* BeCu2I4 [I-42m]: MACE-MPA-0 (machine-learned potential) volume 30.6 Å³/atom
* GaAl2N3 [No. 164], +2% [11-20] uniaxial strain, lateral dimensions fixed: MACE-MPA-0 (machine-learned potential) energy relative to the unstrained cell 5.022 meV/atom, uniaxial stress, positive in tension 8.936 GPa
* LiScC [F-43m]: PET-OMAD-S+D3(BJ) (machine-learned potential) lowest optical phonon at the zone centre (negative if imaginary) 472.4 cm⁻¹, mean lattice thermal conductivity at 300 K 41.83 W/(m K), mean lattice thermal conductivity at 300 K with a single isotope of each element 42.63 W/(m K)
* Hf2ZrC2N [No. 107]: GGA-PBEsol (remark: without LO-TO splitting) highest zone-center phonon 610 cm-1
* L12 Ni3Co: r²SCAN density of states within about 0.4 eV of the Fermi level 1.011 states/eV per atom, spin polarisation near the Fermi level -74.83 %, largest spin moment on one atom 1.947 μB [measured: Ni3Co (Fm-3m): ordered moment 1.9 μB (for Co, neutron diffraction)]
* Fe3Pt6MnNi2 [C2/m]: GGA-PBEsol (remark: not the ground state) magnetic moment 1.33 μB/atom
* LuTaS4 [No. 15], uniaxial strain ε = +1.5% along [001]: HSE12+SOC lowest optical phonon at the zone centre (negative if imaginary) 70.11 cm⁻¹
* Tl2MnSnSe4 [No. 121]: PBEsol+U largest spin moment on one atom 4.534 μB
* spinel Ge3N4: evGW0@PBEsol calculated smallest direct gap 3.346 eV
* MgMoO4 [No. 15]: r²SCAN (remark: doubtful) electron effective mass 4.38 m_e
* ordered Ta0.5Nb1.5Se [No. 99]: optB88-vdW density of states within about 0.4 eV of the Fermi level 0.579 states/eV per atom
* BaCaTe2 [R3m], on the lattice of BaSrTe2: GGA-PBEsol calculated band gap 1.56 eV